Simulation summary

| crystal | space group | theory | lowest optical phonon at the zone centre (negative if imaginary) [cm⁻¹] |
|---|---|---|---|
| HfTi2P4 | Immm | MACE-MPA-0 (machine-learned potential) | 71.72 |
| orthorhombic LaPt$_4$In | Cmmm | PET-OMat-S (machine-learned potential) | 37.34 |